First-principles data

Crystal, Symmetry, System, Functional, Result
ZrTaTi2Si4, "Cmmm, No. 65", -1.5% biaxial strain in the (001) plane, PBEsol, longest Ta bond length in the first coordination shell 2.848 Å; ε_⊥ (normal to the (001) plane) 1.770 %
FeSi-type ruthenium monosilicide, -, -, MACE-MPA-0 (machine-learned potential), lowest zone-center optical phonon frequency (negative if imaginary) 120.1 1/cm